DFT results

MnFe6Ga (P-6m2), (0001) surface, ending in MnFe3 over Fe3Ga | r²SCAN | work function: 4.68 eV
V0.5Nb0.5B (Cmcm), random alloy | r²SCAN | mixing energy: 67.4 meV/atom | interaction parameter: 0.540 eV per shared site | density: 6.68 g/cm³ | volume above Vegard's law: 1.3 %